| Crystal | Symmetry | Theory | Remark | Top optical phonon [cm-1] |
|---|---|---|---|---|
| monoclinic Hg3I3N | Pm, no. 6 | AM05 | without LO-TO splitting | 480 |